Within GGA-PBEsol, Mo incorporated on the vanadium sublattice in VRuCoGa (No. 216) (1 in 8) is found to have a N(E) within ~0.4 eV of EF of 0.862 states/eV per atom, a DOS spin polarization near EF of 48.00 %, a net μ_spin per cell of 8.592 μB and a largest single-site spin moment (m_max) of 0.949 μB. Within r²SCAN, a neutral Ti vacancy defect (site 1 of 2) in Ti3CrPt12 (No. 123) (32-atom cell) is found to have a N(E) within ~0.4 eV of EF of 0.703 states/eV per atom, a DOS spin polarization near EF of 23.00 %, a net μ_spin per cell of 6.627 μB and a largest single-site spin moment (m_max) of 3.482 μB. Within GGA-PBEsol, a neutral Sc vacancy defect in ScMnRh6 (No. 47) (32-atom cell) is found to have a N(E) within ~0.4 eV of EF of 1.156 states/eV per atom, a net μ_spin per cell of 0.002 μB and a largest single-site spin moment (m_max) of 2.945 μB. A neutral Mo vacancy defect in MoReS2Te2 (No. 44) (24-atom cell, from the pure elements) was studied in GGA-PBEsol, where its formation energy equals 2.94 eV. Within PET-OMat-S (machine-learned potential), Mn substituting for Co in CoAgAl2 (I-4m2) (1 in 9) is found to have an energy of substitution of 0.37 eV. The (1 1 0) face of Mg2Sc2Pd (No. 139) (9.2 Å film) was studied in GGA-PBEsol, where its workfunction equals 3.48 eV. Within HSE, MgZn4S4Se (No. 44) is found to have a calculated minimum direct band gap of 3.083 eV. Within PBEsol+D3(BJ), Cs2As2P (Fmmm) is found to have a directionally averaged hole effective mass (harmonic mean) of 0.488 mₑ. Within HSEsol, the (0 1 0) face of PtSbSe (No. 31) (5.2 Å film) (remark: doubtful) is found to have a N(E) within ~0.2 eV of EF of 0.334 states/eV per atom. The (1 1 0) face of TaNbMoMn (No. 99) (13.2 Å film) was studied in GGA-PBEsol, where its N(E) within ~0.2 eV of EF equals 0.864 states/eV per atom. Within PBEsol+DMFT, MgNiP (No. 129) is found to have a long-time d-shell moment in the paramagnet (maximum over sites) of 0.090 μB and a largest instantaneous d-shell moment m_inst of 0.949 μB. Pd incorporated on the Pt sublattice (4-fold site) in La2IrPt3Si4 (No. 115) (1 in 12) was studied in r2SCAN+rVV10, where its energy of substitution equals 0.41 eV.